Calculated properties

We ran HSE06 on LuTe2 (C2/m) and found that its calculated minimum direct energy gap is 1.38 eV.
We ran r²SCAN+rVV10 on Sn2Sb2Se5 (P-3m1) and found that its bulk modulus B0 is 40 GPa.
We ran r2SCAN on SrLa2O2(O2)2 (C2/m) and found that its modulus of elasticity in shear is 45 GPa and its tensile modulus is 119 GPa.
When Zr3Co3CuSnBi2 (Imm2) is calculated with r²SCAN+rVV10, the bulk modulus B0 is 141 GPa.
We ran r²SCAN+rVV10 on Nd2O2(SO4) (C2/c) (remark: 4f moments left out) and found that its magnetic moment per atom is 0.00 μ_B/atom.
We ran r2SCAN on CaHfH4 (I41/amd) and found that its middle principal plasma frequency normalised by the highest is 1, its integrated solar absorptance A_sol of an optically flat surface is 55 %, its light transmittance τv of a layer of thickness 10 nm under daylight illumination is 68 %, its plasmonic quality factor −ε1/ε2 at 633 nm is 0.01, its reflectance (633 nm) is 33 % and its reflectance difference between polarizations at 633 nm is 2 points.
We ran r2SCAN on the (310) surface of Ta2N (P42/mnm) and found that its surface energy per unit area is 2.59 J/m².
We ran r2SCAN on the (111) V3MoN4 surface (Fmm2) and found that its surface energy per unit area is 2.92 J/m².
When Zr7NbN8 (Fm-3m) is calculated with r2SCAN, the V/N is 11.9 Å3/atom.
When Li7I8 (Cm) is calculated with r²SCAN+D4, the frequency of the lowest Γ-point optical mode is 11 cm^-1, the ω_max(Γ) with LO–TO splitting is 409 cm^-1 and the minimum eigenvalue of the static dielectric tensor is 10.71.
When ordered CdSe1.5S0.5 (Pc) is calculated with HSE06, the calculated minimum direct energy gap is 1.85 eV.
When Se5S (C2) is calculated with r²SCAN+rVV10, the crystal density is 4.47 g/cc, the energy above the convex hull of competing phases is 18 meV per atom and the cohesive energy of the solid is 2.75 eV/atom.